Simulation summary

GGA-PBEsol gives hexagonal YNiAs (space group P-6m2) a near-Fermi-level density of states (DOS, window half-width ≈ 0.2 eV) of 0.503 states/eV per atom, a Fermi velocity averaged over the Fermi surface of 4.183 10⁵ m/s, an isotropically averaged Drude plasma energy of 3.913 eV, a free-carrier plasma energy in the ab plane of 3.935 eV, an intraband plasma energy for polarisation parallel to the c axis of 3.870 eV and a (ρλ)_avg over directions of 15.85 10⁻¹⁶ Ω m².
GGA-PBEsol predicts that hexagonal La2AgCuSi2 (space group P-6m2) has a near-Fermi-level density of states (DOS, window half-width ≈ 0.2 eV) of 0.502 states/eV per atom, a G_VRH of 44.20 GPa, a Hill-averaged Young's modulus of 113.3 GPa, an elastic stiffness c11 of 165.6 GPa, an elastic stiffness c12 of 56.53 GPa and an elastic stiffness c13 of 64.59 GPa.
GGA-PBEsol predicts that tetragonal SrNiZnAl2 (space group I4mm) (lattice fixed to that of SrPtZnAl2) has a near-Fermi-level density of states (DOS, window half-width ≈ 0.2 eV) of 0.630 states/eV per atom.
SG4 gives tetragonal Sr2AgMg (space group P4/mmm) a near-Fermi-level density of states (DOS, window half-width ≈ 0.2 eV) of 0.882 states/eV per atom.
r²SCAN gives orthorhombic Ag2B (space group Pnnm) a near-Fermi-level density of states (DOS, window half-width ≈ 0.2 eV) of 0.397 states/eV per atom, an isotropically averaged Drude plasma energy of 6.547 eV and a (ρλ)_avg over directions of 9.997 10⁻¹⁶ Ω m².
rMS-RPBEl predicts that tetragonal Mg3Y2La (space group P4/mmm) (lattice fixed to that of Mg3Y2Sc) has a near-Fermi-level density of states (DOS, window half-width ≈ 0.2 eV) of 1.118 states/eV per atom.
HSE03 predicts that LaAg4In (space group Cmmm) has a near-Fermi-level density of states (DOS, window half-width ≈ 0.2 eV) of 0.413 states/eV per atom.
HSE gives MoCuAl (space group I4mm) a near-Fermi-level density of states (DOS, window half-width ≈ 0.2 eV) of 0.345 states/eV per atom and a Fermi velocity averaged over the Fermi surface of 5.760 10⁵ m/s.
DFT-LDA gives orthorhombic Ni4AuCuSn2 (space group Amm2) a near-Fermi-level density of states (DOS, window half-width ≈ 0.2 eV) of 0.562 states/eV per atom.
GGA-PBEsol predicts that orthorhombic TiGe (space group Cmcm) has a near-Fermi-level density of states (DOS, window half-width ≈ 0.2 eV) of 0.468 states/eV per atom, an isotropically averaged Drude plasma energy of 2.725 eV and a (ρλ)_avg over directions of 23.63 10⁻¹⁶ Ω m².
GGA-PBEsol predicts that tetragonal CaNiGeSi2 (space group I4mm) has a near-Fermi-level density of states (DOS, window half-width ≈ 0.2 eV) of 0.282 states/eV per atom, a G_VRH of 50.23 GPa, a Hill-averaged Young's modulus of 129.0 GPa, an elastic stiffness c11 of 149.5 GPa, an elastic stiffness c12 of 67.81 GPa and an elastic stiffness c13 of 72.40 GPa.
HSE predicts that hexagonal SrPd2Ga3 (space group P6/mmm) has a near-Fermi-level density of states (DOS, window half-width ≈ 0.2 eV) of 0.465 states/eV per atom.